- α-tin monoxide (space group P4/nmm), point defect Cu(i): DD-RSH-CAM nearest-neighbor Cu-Sn distance (charge state +1) 2.47 Å